Calculated properties

Within DFT (r2SCAN), orthorhombic yttrium orthoaluminate in Cmcm is found to have a shear modulus of 132 GPa and a Young's modulus of 329 GPa. IrGa2 in Fm-3m was studied in DFT (r2SCAN), where its shear modulus equals 28 GPa and its Young's modulus equals 80 GPa. orthorhombic Be2ZnO3 in Cmc21 was studied in DFT (r2SCAN), where its shear modulus equals 110 GPa and its Young's modulus equals 279 GPa. MgZnO2 in R-3m was studied in DFT (r2SCAN), where its shear modulus equals 92 GPa and its Young's modulus equals 236 GPa. ZrAlSb in P4/nmm was studied in DFT (r2SCAN), where its shear modulus equals 36 GPa and its Young's modulus equals 96 GPa. Within r²SCAN+rVV10, BPS4 in I222 is found to have a shear modulus of 10 GPa and a Young's modulus of 25 GPa. Within DFT (r2SCAN), rhombohedral AlBe3ScC3 in R3m is found to have a shear modulus of 168 GPa and a Young's modulus of 387 GPa. Within DFT (r2SCAN), monoclinic Nd4N2Se3 in C2/m is found to have a shear modulus of 34 GPa and a Young's modulus of 87 GPa. Within DFT (r2SCAN), delafossite copper scandium oxide in R-3m is found to have a shear modulus of 49 GPa and a Young's modulus of 134 GPa. Within DFT (r2SCAN), trigonal SrLi2O2 in P-3m1 is found to have a shear modulus of 58 GPa and a Young's modulus of 142 GPa. Within DFT (r2SCAN), O3-sodium cobalt oxide in R-3m is found to have a shear modulus of 105 GPa and a Young's modulus of 258 GPa. K2NiF4-type dicalcium silicate was studied in DFT (r2SCAN), where its shear modulus equals 112 GPa and its Young's modulus equals 276 GPa. Measurements on Ca2SiO4 (phase not stated) find a Young's modulus of 140 GPa. tetragonal neodymium oxytelluride in I4/mmm was studied in DFT (r2SCAN), where its shear modulus equals 38.6 GPa and its Young's modulus equals 99.4 GPa. D023-ZrGa3 in I4/mmm was studied in DFT (r2SCAN), where its shear modulus equals 76 GPa and its Young's modulus equals 185 GPa. orthorhombic La5P4Se in Immm was studied in r²SCAN+rVV10, where its shear modulus equals 47 GPa and its Young's modulus equals 118 GPa. SrRuS2 in R-3m was studied in DFT (r2SCAN), where its shear modulus equals 65 GPa and its Young's modulus equals 161 GPa. Within DFT (r2SCAN), CuGa2 in Fm-3m is found to have a shear modulus of 35 GPa and a Young's modulus of 93 GPa. monoclinic aluminum tantalate in P2/c was studied in DFT (r2SCAN), where its shear modulus equals 112 GPa and its Young's modulus equals 289 GPa. Within DFT (r2SCAN), tetragonal Ag5CuPd2 in P4/mmm is found to have a shear modulus of 34 GPa and a Young's modulus of 93 GPa. Within DFT (r2SCAN), layered lithium niobite is found to have a shear modulus of 111 GPa and a Young's modulus of 273 GPa. trigonal ordered Hf0.5Zr0.5O in P31m was studied in DFT (r2SCAN), where its shear modulus equals 133 GPa and its Young's modulus equals 331 GPa. Within DFT (r2SCAN), hexagonal Co2BeO4 in P63mc is found to have a shear modulus of 148 GPa and a Young's modulus of 371 GPa. Within DFT (r2SCAN), NaNbO2 in P63/mmc is found to have a shear modulus of 112 GPa and a Young's modulus of 273 GPa. Within DFT (r2SCAN), rhombohedral Ti2Mg3O5 in R-3m is found to have a shear modulus of 163 GPa and a Young's modulus of 384 GPa.